ReTe2 (space group P-1) / G₀W₀@r2SCAN (with r2SCAN's spin-orbit coupling added) / calculated ΔEg (direct minus fundamental, SOC-corrected G0W0) 0.35 eV
TeO3 (space group R-3c) / G₀W₀@r2SCAN (with r2SCAN's spin-orbit coupling added) / calculated ΔEg (direct minus fundamental, SOC-corrected G0W0) 0.02 eV
La2ZrSe5 (space group Pnma) / G₀W₀@r2SCAN (with r2SCAN's spin-orbit coupling added) / calculated ΔEg (direct minus fundamental, SOC-corrected G0W0) 0.00 eV
GaZn2AgSe4 (space group I-42m) / G₀W₀@r2SCAN (with r2SCAN's spin-orbit coupling added) / calculated ΔEg (direct minus fundamental, SOC-corrected G0W0) 0.00 eV